Calculated properties

We ran DFT (r2SCAN) on F on O's site in amorphous In-Ga oxide (In:Ga = 3:1) (at an O site originally bonded to Ga at 1.82 Å, In at 2.23 Å, In at 2.24 Å, Fermi level at the conduction band minimum, against ½F2 and ½O2) (remark: a learned potential made the glass; not checked against measurements; one site in one model; in a larger cell the conduction band may take its electrons) and found that its formation energy (charge -1) is 2.02 eV. When CH2OH on Si-terminated Mo3Si(110) is calculated with optB88-vdW//rev-vdW-DF2 (remark: the same calculation in rev-vdW-DF2 missed its lab check), the formation energy (against CH4(g), H2O(g) and H2(g)) is 0.83 eV. When RuOCp adsorbed on Ru(10-11) is calculated with r2SCAN+rVV10//rev-vdW-DF2 (remark: the same calculation in rev-vdW-DF2 missed its lab check), the formation energy (against Ru(s), CH4(g), H2O(g) and H2(g)) is 4.57 eV. When the Si-terminated MoSi2(10-11) slab (hexagonal bulk structure) with SiH3 adsorbed is calculated with optB88-vdW//rev-vdW-DF2 (remark: the same calculation in rev-vdW-DF2 missed its lab check; some starts fell apart, so it may be short-lived), the formation energy (against SiH4(g) and H2(g)) is -0.71 eV.